{"compound": "orthorhombic TiIrGe", "space_group": "Pnma, no. 62", "system": "structure optimized with r2SCAN, axes chosen so that c > a > b", "method": "r2SCAN + SOC", "ballistic conductance per unit area across the (001) plane [×10¹⁵ S/m²]": 0.476, "ballistic conductance per unit area across the (100) plane [×10¹⁵ S/m²]": 0.341, "ballistic conductance per unit area across the (010) plane [×10¹⁵ S/m²]": 0.383, "ballistic conductance per unit area across the (110) plane [×10¹⁵ S/m²]": 0.361, "ballistic conductance per unit area across the (101) plane [×10¹⁵ S/m²]": 0.420, "ballistic conductance per unit area across the (011) plane [×10¹⁵ S/m²]": 0.422}
{"compound": "gaseous BCl(OEt)", "system": "name: chloro(ethoxo)boron", "method": "binary-encounter-Bethe (BEB) theory on Hartree-Fock orbitals with an ωB97M-V threshold", "remark": "not checked against measurements", "rate coefficient for ionization by electron impact (Maxwell–Boltzmann distribution, k_BT_e = 2 eV) [m³/s]": 2.9e-16, "rate coefficient for ionization by electron impact (Maxwell–Boltzmann distribution, k_BT_e = 3 eV) [m³/s]": 2.1e-15, "rate coefficient for ionization by electron impact (Maxwell–Boltzmann distribution, k_BT_e = 5 eV) [m³/s]": 1.3e-14, "rate coefficient for ionization by electron impact (Maxwell–Boltzmann distribution, k_BT_e = 10 eV) [m³/s]": 7.2e-14}